According to HSE06 on r²SCAN geometries, an In atom (bonded to 5 O; 3.23 Å from the defect) at interstitial H (charge +1; as a hydroxyl; nearest metals Zn at 2.3 Å, In at 2.7 Å, Zn at 2.8 Å, In at 2.9 Å and Zn at 3.0 Å) in a-InZnO (In:Zn = 1:2) (remark: such values missed their lab check, which had only other elements; a learned potential made the glass; includes a lasting rearrangement of the glass) has a quadrupole coupling C_Q of ¹¹⁵In of 239 MHz.
At the r²SCAN ΔSCF on r²SCAN+rVV10 geometries level, a Cl atom (bonded to Zr; one of 4 alike) of intact adsorbed ZrCl4 on AlN(10-10) fully covered with Al-NH2 and N-H groups (one NH2 per top Al, one H per top N) (θ = 1.08 nm⁻²) (remark: not checked against measurements) shows a core-level Cl 2p3/2 binding-energy shift (relative to Cl bonded to Zr in gaseous ZrCl4) of -3.51 eV, an initial-state part of the Cl 2p3/2 shift (relative to Cl bonded to Zr in gaseous ZrCl4) of -2.51 eV and a final-state (screening) part of the Cl 2p3/2 shift (relative to Cl bonded to Zr in gaseous ZrCl4) of -1.00 eV.
According to DD-PBE0 on HSE06 geometries, Zr replacing Hf complexed with Nb replacing Hf (Zr_Hf–Nb_Hf) in monoclinic hafnia (P2_1/c) (charge -1, spin 1, about C1 symmetry, nucleus: Hf with 7 O at 2.04 to 2.26 Å, 3.41 Å from the atom with the most spin) (remark: hardly checked against measurements for such a metal; the isotropic part lacks core polarization) has an isotropic ¹⁷⁷Hf hyperfine coupling a of 5.78 MHz and an axial ¹⁷⁷Hf hyperfine coupling b (A∥ = a + 2b) of -0.13 MHz.
According to PBEsol on r²SCAN geometries, Au replacing Ti (Au_Ti) in titanium monosilicide (Pnma) (remark: not checked against measurements) has a solution energy (against bulk Au and bulk Ti) of 3.22 eV.